Relaxed structures from a DFT study of Fe on B's site at the As core of the 30° Shockley partial in BAs (F-43m)

They can include metastable forms and reference structures, such as a clean host or a free molecule. Learned potentials proposed many of the starting structures, and made any amorphous part.

The defect in the dipole's cell (As288B287Fe, charge +1, net moment 2.6 μB), relaxed in r2SCAN:
576
Lattice="18.0959 -16.6167 0.8433 17.1672 16.6167 -0.6945 0 0 13.5337" pbc="T T T"
As 10.577 7.993 -0.265
B 24.258 8.634 -0.213
B 12.543 8.662 -0.167
As 12.635 2.402 -0.055
Fe 8.422 3.02 -0.075
As 14.526 5.179 -0.108
As 20.397 5.178 -0.091
B 16.482 5.865 -0.088
B 22.337 5.874 -0.137
As 16.463 7.938 -0.104
As 22.317 7.935 -0.148
B 18.418 8.622 -0.101
As 12.554 10.737 -0.148
As 18.422 10.693 -0.08
B 14.527 11.408 -0.088
B 20.373 11.376 -0.1
As 18.51 2.414 -0.014
B 14.583 3.105 -0.046
B 20.445 3.109 -0.043
As 20.396 13.445 -0.045
As 14.574 13.481 -0.02
B 16.547 14.17 0.001
As 16.664 -0.352 0.096
B 12.799 0.329 0.091
B 18.594 0.342 0.072
B 22.655 -2.404 0.225
As 10.906 -0.397 0.17
B 10.941 -2.479 0.263
As 24.709 -5.843 0.378
B 9.05 -5.305 0.402
As 9.05 -3.284 0.399
As 26.687 -3.012 0.421
As 7.088 -5.94 0.496
B 26.682 -5.124 0.47
B 5.168 -2.496 0.61
As 5.212 -0.404 0.742
B 28.707 -2.371 0.771
B 3.338 0.346 0.818
As 34.773 -0.353 0.965
B 32.856 0.355 1.014
As 3.544 2.429 0.993
B 5.57 3.108 1.045
As 5.609 5.194 1.132
As 28.853 -0.293 1.154
B 29.114 3.185 1.294
As 29.139 5.233 1.323
B 7.587 5.898 1.32
B 25.252 5.911 1.443
As 25.239 7.958 1.45
B 9.571 8.677 1.392
As 27.181 2.522 1.486
As 11.568 5.172 1.504
As 23.321 5.193 1.541
As 13.52 7.952 1.542
As 9.802 2.27 1.641
As 21.435 2.421 1.648
B 11.681 3.083 1.635
B 23.36 3.127 1.583
As 17.47 5.176 1.614
B 13.531 5.87 1.564
B 19.417 5.864 1.601
As 19.395 7.932 1.587
B 15.484 8.632 1.584
B 21.342 8.618 1.556
As 15.495 10.709 1.606
As 21.34 10.68 1.573
B 17.457 11.393 1.622
As 8.103 -0.562 1.748
B 21.533 0.35 1.731
As 15.581 2.413 1.675
B 17.523 3.104 1.666
As 17.497 13.468 1.683
B 19.454 14.16 1.672
B 17.747 -13.473 1.837
As 13.751 -0.364 1.817
As 19.6 -0.348 1.766
As 25.397 -0.293 1.752
B 15.681 0.34 1.78
As 15.791 -14.171 1.851
As 17.798 -11.401 1.902
B 19.761 -10.712 1.916
As 19.78 -8.636 1.946
B 15.866 -7.945 1.945
As 15.851 -5.877 1.936
B 17.798 -5.184 1.924
As 17.753 -3.113 1.877
B 13.84 -2.436 1.895
B 19.697 -2.42 1.873
B 9.95 0.249 1.881
B 13.914 -10.699 1.956
As 13.92 -8.637 1.977
B 21.744 -7.947 1.987
As 21.738 -5.868 1.972
B 11.947 -5.216 1.995
B 23.699 -5.166 2.036
As 11.915 -3.15 1.96
As 23.666 -3.088 1.966
B 25.62 -2.355 2.022
As 25.693 -8.629 2.147
B 10.023 -7.982 2.078
As 10.015 -5.933 2.087
B 8.07 -2.571 2.08
As 27.679 -5.842 2.208
B 6.119 -5.262 2.213
As 6.131 -3.211 2.25
B 27.166 0.571 2.174
B 29.666 -5.185 2.375
As 29.707 -3.106 2.45
B 6.349 0.311 2.397
B 31.709 -2.437 2.522
As 2.381 -0.362 2.494
B 0.464 0.351 2.544
As 31.903 -0.352 2.691
As 6.582 2.378 2.743
B 30.025 0.351 2.775
As 30.08 2.454 2.927
As 8.593 5.137 3.05
B 28.168 5.921 3.035
B 8.619 3.016 3.131
B 26.208 3.285 3.138
As 26.207 5.289 3.132
As 10.556 7.958 3.118
B 10.562 5.859 3.156
B 22.344 5.872 3.245
As 22.321 7.934 3.235
B 12.529 8.642 3.218
B 24.266 8.623 3.171
As 12.543 10.728 3.239
As 12.67 2.402 3.35
As 24.325 2.458 3.279
B 20.453 3.108 3.339
As 14.53 5.178 3.279
As 20.403 5.177 3.291
B 16.485 5.867 3.296
As 16.466 7.94 3.279
B 18.421 8.626 3.282
As 18.428 10.698 3.302
B 14.519 11.402 3.3
B 20.382 11.384 3.282
As 20.416 13.457 3.334
B 24.362 0.369 3.392
As 18.517 2.414 3.37
B 14.605 3.103 3.359
As 14.564 13.479 3.37
B 16.537 14.168 3.391
As 18.701 -14.176 3.516
B 20.678 -13.476 3.537
As 16.683 -0.351 3.476
As 22.476 -0.335 3.461
B 12.757 0.325 3.504
B 18.616 0.343 3.452
B 14.847 -13.464 3.569
As 14.881 -11.395 3.627
As 20.738 -11.403 3.606
B 16.831 -10.706 3.605
As 16.843 -8.634 3.632
B 18.797 -7.946 3.634
As 18.784 -5.873 3.624
B 14.87 -5.191 3.63
B 20.739 -5.183 3.645
As 14.829 -3.123 3.587
As 20.694 -3.111 3.59
B 16.764 -2.424 3.559
B 22.641 -2.404 3.612
As 10.836 -0.436 3.599
B 22.718 -10.725 3.662
As 11.004 -8.652 3.745
As 22.736 -8.637 3.693
B 12.945 -7.953 3.681
As 12.932 -5.892 3.675
B 10.939 -2.485 3.669
B 24.704 -7.932 3.801
As 24.71 -5.841 3.764
B 9.027 -5.242 3.792
As 9.016 -3.176 3.793
As 26.702 -3.026 3.798
As 7.089 -5.939 3.882
B 26.688 -5.13 3.852
B 5.206 -2.48 3.983
B 27.227 0.566 3.999
B 28.735 -2.388 4.134
As 5.345 -0.392 4.089
B 3.415 0.342 4.171
As 34.747 -0.354 4.373
As 28.986 -0.317 4.416
B 32.825 0.353 4.427
As 3.564 2.429 4.366
B 5.567 3.107 4.428
As 5.605 5.189 4.52
B 29.132 3.193 4.643
As 27.212 2.514 4.717
As 29.145 5.238 4.696
B 7.589 5.854 4.691
B 9.566 8.666 4.775
As 9.634 2.353 4.926
As 11.562 5.167 4.887
As 23.319 5.194 4.934
B 13.529 5.864 4.948
B 25.251 5.912 4.856
As 13.516 7.945 4.924
As 25.239 7.958 4.853
B 21.341 8.617 4.938
As 25.524 -0.278 5.013
As 21.43 2.422 5.042
B 11.608 3.083 4.972
B 23.355 3.129 4.976
As 17.473 5.176 4.997
B 19.419 5.864 4.983
As 19.395 7.932 4.969
B 15.482 8.629 4.966
As 15.495 10.705 4.988
As 21.337 10.678 4.958
B 17.458 11.391 5.003
B 19.461 14.16 5.048
B 21.513 0.35 5.141
As 15.596 2.413 5.063
B 17.533 3.105 5.054
As 17.502 13.466 5.061
As 15.784 -14.172 5.241
B 17.743 -13.472 5.225
As 13.775 -0.364 5.186
As 19.589 -0.348 5.169
B 15.697 0.34 5.154
As 17.797 -11.399 5.286
B 13.917 -10.695 5.335
B 19.761 -10.709 5.299
As 19.78 -8.633 5.329
B 15.867 -7.944 5.329
As 15.851 -5.876 5.322
B 17.797 -5.184 5.309
As 11.924 -3.161 5.344
As 17.751 -3.113 5.264
As 23.679 -3.075 5.345
B 13.846 -2.437 5.276
B 19.694 -2.42 5.26
B 9.806 0.293 5.266
As 13.922 -8.635 5.361
B 21.746 -7.946 5.37
As 21.741 -5.864 5.355
B 11.952 -5.222 5.378
B 23.705 -5.157 5.418
B 25.645 -2.341 5.385
As 25.696 -8.657 5.518
B 10.024 -7.984 5.452
As 10.018 -5.937 5.452
B 8.044 -2.567 5.549
As 27.674 -5.848 5.593
B 6.112 -5.263 5.599
As 6.115 -3.213 5.646
B 29.657 -5.185 5.764
As 29.692 -3.099 5.844
B 6.234 0.333 5.842
B 31.688 -2.432 5.913
As 8.036 -0.563 5.914
As 2.412 -0.362 5.851
B 0.494 0.351 5.906
As 31.804 -0.34 6.105
As 6.529 2.397 6.145
B 29.854 0.384 6.197
As 30.029 2.466 6.315
As 8.574 5.143 6.441
B 28.175 5.908 6.417
B 8.567 3.035 6.5
B 26.27 3.116 6.511
As 26.242 5.198 6.509
B 10.553 5.855 6.539
As 10.552 7.954 6.5
B 22.337 5.874 6.63
As 22.317 7.935 6.618
B 12.528 8.637 6.599
B 24.258 8.633 6.554
As 12.544 10.722 6.618
B 24.512 0.382 6.74
As 12.633 2.404 6.707
As 24.349 2.441 6.655
B 14.583 3.107 6.725
B 20.447 3.11 6.727
As 14.528 5.18 6.66
As 20.399 5.178 6.676
B 16.484 5.866 6.679
As 16.464 7.939 6.663
B 18.419 8.624 6.665
As 18.423 10.695 6.687
B 14.521 11.399 6.678
B 20.375 11.379 6.666
As 14.569 13.475 6.746
As 20.399 13.451 6.719
As 22.558 -0.334 6.822
B 18.596 0.342 6.842
As 18.514 2.414 6.758
B 16.542 14.167 6.766
As 18.71 -14.175 6.893
B 20.684 -13.478 6.908
B 16.76 -2.424 6.945
As 10.907 -0.39 6.936
As 16.667 -0.352 6.867
B 12.801 0.332 6.86
B 14.82 -13.47 6.954
As 14.871 -11.398 7.011
As 20.737 -11.403 6.986
B 16.825 -10.708 6.987
B 22.714 -10.725 7.047
As 16.841 -8.635 7.015
B 18.796 -7.945 7.016
As 18.786 -5.871 7.007
B 14.866 -5.192 7.016
B 20.742 -5.18 7.027
As 14.824 -3.122 6.974
As 20.701 -3.105 6.971
B 10.941 -2.476 7.034
B 22.654 -2.402 6.991
As 10.999 -8.653 7.13
As 22.734 -8.638 7.075
B 12.943 -7.958 7.067
As 12.928 -5.896 7.062
As 24.709 -5.848 7.143
B 24.706 -7.947 7.174
B 9.051 -5.306 7.17
B 26.682 -5.126 7.236
As 9.052 -3.285 7.167
As 26.687 -3.014 7.187
As 7.089 -5.942 7.262
B 5.173 -2.479 7.367
B 28.706 -2.372 7.538
As 5.222 -0.375 7.495
B 3.337 0.35 7.582
As 34.768 -0.356 7.727
B 32.853 0.354 7.778
As 3.535 2.435 7.755
B 5.542 3.113 7.825
As 28.852 -0.294 7.921
As 5.592 5.193 7.912
B 29.114 3.185 8.06
As 29.139 5.233 8.09
B 7.577 5.862 8.08
B 25.253 5.911 8.21
As 25.239 7.958 8.217
B 9.565 8.666 8.156
As 9.642 2.366 8.278
As 27.181 2.522 8.253
As 11.562 5.175 8.268
As 23.322 5.193 8.308
B 13.528 5.868 8.33
As 13.515 7.947 8.308
B 15.481 8.63 8.349
B 21.342 8.617 8.322
As 21.339 10.679 8.339
As 15.573 2.414 8.442
As 21.437 2.422 8.417
B 11.603 3.095 8.35
B 17.52 3.105 8.436
B 23.362 3.127 8.351
As 17.469 5.176 8.381
B 19.417 5.864 8.368
As 19.394 7.931 8.353
As 15.492 10.706 8.372
B 17.454 11.391 8.388
As 17.493 13.465 8.448
B 19.449 14.156 8.435
As 8.087 -0.568 8.514
As 19.602 -0.348 8.534
As 25.397 -0.293 8.519
B 15.678 0.342 8.549
B 21.534 0.351 8.499
As 15.784 -14.172 8.613
B 17.736 -13.472 8.594
As 17.754 -3.113 8.645
B 19.698 -2.42 8.64
As 13.747 -0.359 8.585
B 9.898 0.312 8.589
As 17.795 -11.4 8.666
B 13.915 -10.7 8.723
B 19.757 -10.709 8.679
As 13.921 -8.638 8.745
As 19.778 -8.633 8.71
B 15.867 -7.946 8.712
As 15.852 -5.877 8.704
As 21.737 -5.867 8.737
B 17.798 -5.185 8.691
As 11.913 -3.146 8.726
As 23.665 -3.086 8.73
B 13.838 -2.433 8.664
B 10.023 -7.983 8.846
B 21.742 -7.946 8.751
B 11.946 -5.214 8.763
B 23.697 -5.163 8.797
B 8.065 -2.574 8.848
B 25.619 -2.354 8.787
As 25.692 -8.652 8.901
As 10.015 -5.933 8.854
B 27.166 0.571 8.941
As 27.676 -5.85 8.972
B 6.117 -5.263 8.975
As 6.125 -3.213 9.009
B 29.663 -5.19 9.141
As 29.705 -3.11 9.215
B 6.332 0.308 9.167
B 31.708 -2.439 9.288
As 2.37 -0.366 9.252
B 0.455 0.35 9.304
As 31.902 -0.353 9.457
B 30.025 0.351 9.542
As 6.532 2.381 9.508
As 30.08 2.453 9.694
As 8.572 5.152 9.821
B 28.169 5.921 9.802
B 8.557 3.039 9.862
B 26.209 3.286 9.906
As 26.208 5.289 9.899
B 10.552 5.86 9.921
As 10.552 7.959 9.884
B 24.266 8.624 9.937
As 24.327 2.458 10.047
As 14.523 5.18 10.043
B 22.343 5.872 10.012
As 16.463 7.938 10.045
As 22.32 7.934 10.001
B 12.527 8.642 9.984
B 18.418 8.622 10.048
As 12.542 10.728 10.005
B 20.376 11.377 10.048
As 12.609 2.406 10.094
As 18.516 2.414 10.136
B 14.57 3.106 10.112
B 20.452 3.108 10.106
As 20.402 5.177 10.058
B 16.481 5.865 10.062
As 18.423 10.694 10.069
B 14.519 11.401 10.066
As 20.406 13.445 10.097
As 14.563 13.478 10.137
As 16.681 -0.351 10.243
As 22.477 -0.335 10.228
B 18.615 0.343 10.219
B 24.362 0.369 10.159
B 16.537 14.167 10.157
As 18.68 -14.175 10.271
B 14.847 -13.465 10.335
B 20.639 -13.474 10.28
B 16.764 -2.423 10.325
As 10.805 -0.395 10.335
B 12.735 0.335 10.266
As 14.881 -11.396 10.394
As 20.725 -11.4 10.37
B 16.83 -10.706 10.371
B 22.703 -10.717 10.433
As 16.843 -8.635 10.399
B 12.945 -7.953 10.448
B 18.797 -7.946 10.4
As 12.932 -5.892 10.441
As 18.785 -5.873 10.391
B 14.87 -5.191 10.396
B 20.739 -5.183 10.411
As 14.828 -3.122 10.354
As 20.695 -3.111 10.357
B 10.923 -2.464 10.42
B 22.641 -2.404 10.378
As 11.004 -8.652 10.513
As 22.729 -8.632 10.458
B 24.699 -7.926 10.549
As 24.708 -5.838 10.52
As 7.087 -5.937 10.647
B 9.026 -5.241 10.559
B 26.687 -5.129 10.615
As 9.01 -3.173 10.561
As 26.702 -3.026 10.563
B 5.191 -2.504 10.739
As 5.309 -0.431 10.835
B 27.228 0.566 10.766
B 28.735 -2.388 10.899
B 3.393 0.335 10.927
As 34.746 -0.355 11.139
As 3.5 2.427 11.097
B 5.463 3.106 11.146
As 28.987 -0.317 11.182
B 32.824 0.353 11.194
As 5.59 5.193 11.287
B 29.134 3.193 11.411
B 7.569 5.912 11.44
As 27.213 2.514 11.485
As 29.146 5.237 11.463
B 9.567 8.678 11.539
As 9.612 2.348 11.632
B 25.251 5.913 11.622
As 25.238 7.96 11.62
B 23.355 3.129 11.742
As 11.556 5.182 11.655
As 23.319 5.195 11.7
B 13.527 5.867 11.713
B 19.417 5.863 11.749
As 13.517 7.95 11.692
As 19.393 7.93 11.736
B 15.483 8.629 11.732
B 21.34 8.615 11.705
As 21.335 10.676 11.724
As 25.525 -0.278 11.78
As 15.58 2.414 11.819
As 21.431 2.422 11.808
B 11.582 3.097 11.753
B 17.523 3.105 11.814
As 17.47 5.175 11.762
As 15.496 10.706 11.755
B 17.459 11.39 11.77
As 17.501 13.465 11.829
B 19.461 14.156 11.815
As 13.764 -0.361 11.947
As 19.589 -0.348 11.935
B 15.688 0.341 11.916
B 21.514 0.35 11.907
As 15.782 -14.172 12.01
B 17.741 -13.473 11.991
As 17.751 -3.113 12.03
B 13.842 -2.434 12.038
B 19.694 -2.42 12.027
B 9.785 0.297 12.035
As 17.795 -11.4 12.054
B 13.918 -10.696 12.103
B 19.757 -10.709 12.067
As 13.922 -8.635 12.127
As 19.779 -8.633 12.096
B 15.867 -7.944 12.096
B 21.744 -7.943 12.137
As 15.851 -5.876 12.088
As 21.741 -5.863 12.122
B 11.948 -5.216 12.138
B 17.797 -5.185 12.076
As 11.917 -3.149 12.1
As 23.679 -3.076 12.11
B 10.023 -7.983 12.218
As 10.016 -5.935 12.218
B 23.706 -5.159 12.181
B 25.645 -2.342 12.151
As 25.683 -8.622 12.267
B 8.037 -2.563 12.317
As 27.675 -5.84 12.358
B 6.11 -5.265 12.365
As 6.109 -3.217 12.411
B 29.659 -5.18 12.53
As 29.694 -3.096 12.611
As 2.409 -0.365 12.618
B 6.157 0.259 12.581
B 31.69 -2.43 12.68
As 8.012 -0.556 12.684
B 0.493 0.35 12.674
As 6.335 2.293 12.781
As 31.806 -0.339 12.873
B 29.855 0.384 12.965
As 30.031 2.466 13.084
As 8.594 5.305 13.167
B 28.175 5.908 13.184
B 26.27 3.116 13.277
As 26.242 5.199 13.275
B 10.575 5.916 13.304
As 24.348 2.44 13.421
B 24.512 0.381 13.507
As 22.558 -0.335 13.589
As 18.708 -14.177 13.664
B 14.823 -13.471 13.724
B 20.682 -13.481 13.676
As 14.822 -3.121 13.738
As 20.701 -3.106 13.738
B 16.758 -2.424 13.709
As 14.872 -11.399 13.779
As 20.736 -11.405 13.754
B 16.826 -10.709 13.757
B 22.711 -10.722 13.814
As 16.842 -8.636 13.782
As 22.734 -8.636 13.843
B 12.942 -7.956 13.831
B 18.797 -7.946 13.785
As 12.926 -5.892 13.825
As 18.787 -5.872 13.774
B 14.865 -5.191 13.78
B 20.743 -5.18 13.795
As 10.998 -8.652 13.896
B 24.705 -7.939 13.942
